FeZnSn₂O₆ [R3, #146] | TASK | density of states within about 0.2 eV of the Fermi energy 0.489 states/eV per atom | spin polarization ratio near the Fermi energy -95.70 % | largest local spin magnetic moment μ_spin 3.813 μB